| Compound | Space group | Case | Theory | Remark | Result |
|---|---|---|---|---|---|
| germanium (Ge) | - | interstitial F atom adjacent to substitutional B (F(i)–B(Ge)), at the measured lattice, charge 0, atom: Ge with 1 F at 1.97 Å and 3 Ge at 2.42 to 2.43 Å, 2.0 Å from the defect | r2SCAN ΔSCF | such values missed their lab check; one k-point can split like atoms by about 0.3 eV | core-level Ge 2p binding-energy shift (relative to the perfect crystal) 0.82 eV; initial-state part of the Ge 2p shift (relative to the perfect crystal) 0.78 eV; final-state (screening) part of the Ge 2p shift (relative to the perfect crystal) 0.04 eV |
| gallium(III) nitride (GaN) | - | Fe replacing Ga (Fe(Ga)), μ_i = μ_i(pure element) for every species | hybrid DFT (HSE06) | a hybrid suits this metal reservoir poorly; not checked against measurements | formation energy with Fermi level in mid gap 1.12 eV; most stable charge with Fermi level in mid gap 0.00 e; formation energy with Fermi level at valence band top (charge +1) 1.10 eV; formation energy with Fermi level at valence band top (charge 0) 1.12 eV; formation energy with Fermi level at valence band top (charge -1) 3.84 eV |
| calcium fluoride (CaF2) | Fm-3m, no. 225 | In replacing Ca (In(Ca)) | DD-RSH-CAM | - | distance from the In atom to its nearest neighbour, F (charge +1) 2.19 Å; displacement of the In atom from the lattice site (charge +1) 0.00 Å; distance from the In atom to its nearest neighbour, F (charge -1) 2.63 Å; displacement of the In atom from the lattice site (charge -1) 0.00 Å; distance from the In atom to its nearest neighbour, F (charge -3) 2.56 Å; displacement of the In atom from the lattice site (charge -3) 0.62 Å |
| a-SiO2 slab with 4.1 surface OH per nm² | - | reaction O-H* + AlMe3 → O-AlMe2* + CH4 (AlMe3 = trimethylaluminium) at a full inhibitor layer of bis(dimethylamino)dimethylsilane (bound by SiMe2(NMe2)2 + H* → SiC4H12N* + C2H7N; 2.1 per nm²), at a gas pressure of 10 Pa, in a 1.45 nm² simulation cell | transition-state theory on rev-vdW-DF2//r2SCAN+rVV10 | not checked against measurements; one patch of a glass that a learned potential made; the slab has a lower form; with estimated vibrations | log10 of the net rate per site in s⁻¹, ignoring competing reactions (150 °C) -4.0; log10 of the net rate per site in s⁻¹, ignoring competing reactions (250 °C) -3.5; log10 of the net rate per site in s⁻¹, ignoring competing reactions (350 °C) -3.2 |
| surface reaction HCOOH_ads → COOH_ads + H_ads on Mo(110) with 7.1 × 10¹⁴ cm⁻² of preadsorbed F | - | 1.12 nm² of surface per periodic cell | harmonic transition-state theory on rev-vdW-DF2 | this method missed its lab check on clean surfaces' barriers; the layer rearranges into a higher form than its reference, and a lower one may exist; the barrier may be too high, as the path starts above the reactants' lowest state | log10 of the forward rate constant in s⁻¹ (200 °C) 9.0; log10 of the forward rate constant in s⁻¹ (300 °C) 9.8; log10 of the forward rate constant in s⁻¹ (400 °C) 10.4 |
| gas-phase dissociative ionization e⁻ + GaH2(OiPr) → GaH(OiPr)⁺ + H + 2 e⁻ | - | - | ωB97M-V//ωB97X-D3(BJ) | not checked against measurements | thermochemical threshold energy at 0 K 10.14 eV |
| wurtzite-structure ZnO containing 4.17 at.% lithium and 4.17 at.% yttrium relative to total cations | - | zero stress, one Zn44Li2Y2O48 special quasirandom structure (SQS) | hybrid DFT (HSE06) | not checked against measurements | longitudinal sound speed along c at open circuit 6.18 km/s |
| Ge–Ge bond rupture on OH⁻ attack in aqueous medium (germanium represented by the cluster GeH2(OH)–GeH3) | - | 3 additional explicit H₂O, etchant at 1 mol L⁻¹, associative reaction path | ωB97M-V/SMD//B3LYP-D4 | this method missed its lab check; ωB97M-V's barriers for Ge and SiGe are far above those from measured etch rates | gas-phase electronic part of the Gibbs energy barrier at 25 °C -39.4 kJ/mol; continuum solvation part of the Gibbs energy barrier at 25 °C 72.4 kJ/mol; zero-point part of the Gibbs energy barrier at 25 °C -3.8 kJ/mol; thermal enthalpy part of the Gibbs energy barrier at 25 °C 0.1 kJ/mol; entropic (-TΔS) part of the Gibbs energy barrier at 25 °C 49.1 kJ/mol |
| titanium disilicide (TiSi2) | Fddd, no. 70 | Mn impurity, rich limits from the elemental reference phases or the onset of spontaneous vacancy formation, neglecting secondary compound phases | PBEsol on r2SCAN geometries | not checked against measurements | equilibrium activation energy of diffusion as an interstitial, from its most stable site (Ti-rich) 2.09 eV; equilibrium activation energy of diffusion as an interstitial, from its most stable site (Si-rich) 3.91 eV |
| an isolated pair of neutral Mg and Rb atoms | - | lowest electronic state found, classical scattering by the repulsive part of the potential, by centre-of-mass energy | scalar-relativistic LDA | not checked against measurements | momentum-transfer cross section (at 100 eV) 3.69 Å²; momentum-transfer cross section (at 300 eV) 1.98 Å²; momentum-transfer cross section (at 1000 eV) 0.968 Å²; momentum-transfer cross section (at 3000 eV) 0.440 Å² |
| InGaZnO4 (space group R3m) doped with 3.1×10²¹ cm⁻³ Ce on 25% of the In sites | - | periodically doped crystal, Ga and Zn segregated by layer, neutral dopants, cell held at the pristine r2SCAN size and shape, no spin-orbit interaction | TASK on r2SCAN geometries | not checked against measurements; dopant states pin the Fermi level, so the carrier count is an estimate | mean energy of the minority-spin Ce f level in the conduction band (above the valence band edge) 5.41 eV; bottom of the minority-spin Ce f level in the conduction band (above the valence band edge) 5.18 eV; top of the minority-spin Ce f level in the conduction band (above the valence band edge) 5.78 eV; filling of the minority-spin Ce f level in the conduction band 0.0 %; share on Ce of the minority-spin Ce f level in the conduction band 94 % |
| polar dissociation of an isolated PtOF2 molecule to PtOF⁺ and F⁻ by electron impact | - | - | r2SCAN-D4//ωB97X-D3(BJ) | not checked against measurements | thermochemical threshold energy at 0 K 10.46 eV |
| bare RuAl (110) substrate | - | C atom (bonded to 2 C and O, and to Ru of the surface; one of 2 alike) of intact adsorbed acetylacetone (enol), adsorbate coverage of 1.00 per nm² | r2SCAN ΔSCF on r2SCAN+rVV10 geometries | not checked against measurements | core-level C 1s binding-energy shift (relative to C bonded to O and 2 C in gaseous Hacac, 1.31, 1.38 and 1.49 Å from its heavy neighbours, after adding the adsorbate-free surface's work function) -2.25 eV; initial-state part of the C 1s shift (relative to C bonded to O and 2 C in gaseous Hacac, 1.31, 1.38 and 1.49 Å from its heavy neighbours, after adding the adsorbate-free surface's work function) 0.71 eV; final-state (screening) part of the C 1s shift (relative to C bonded to O and 2 C in gaseous Hacac, 1.31, 1.38 and 1.49 Å from its heavy neighbours, after adding the adsorbate-free surface's work function) -2.96 eV |
| alpha-aluminium oxide | R-3c, no. 167 | native O interstitial (O(i)), charge +1, spin 1/2, about C1 symmetry, nucleus: O with 4 Al at 1.88 to 1.94 Å, 2.3 Å from the atom with the most spin | hybrid DFT (HSE06) | - | isotropic ¹⁷O hyperfine coupling a -7.01 MHz; axial ¹⁷O hyperfine coupling b (A∥ = a + 2b) -6.35 MHz; quadrupole coupling eQVzz/h of ¹⁷O -2.72 MHz; field-gradient asymmetry η 0.84; net spin on the atom (in its Voronoi cell) 0.032 electrons; net s spin on the atom (in its PAW sphere) 0.001 electrons |
| adlayer of tmm on Ru(0001) | - | 1.02 nm² cell, tmm: trimethylenemethane | RPBE//rev-vdW-DF2 | a forced packing, past saturation | mean formation energy per adsorbate (5.9 per nm², against CH4(g) and H2(g)) 6.40 eV |
| bare (0001) face of beta-Si3N4 | - | C atom (in C2H5O; bonded to 2 H, O and C) of reacted EtOH (split into C2H5O (on Si) and H (on N)), adsorbate coverage of 0.67 per nm² | HSE06 ΔSCF on r2SCAN+rVV10 geometries | its lab check passed, but had no case like this; the surface is metastable, as it has a lower form; other products may be lower | core-level C 1s binding energy (from the vacuum level of the adsorbate-free surface, calibrated to one measured line) 291.33 eV |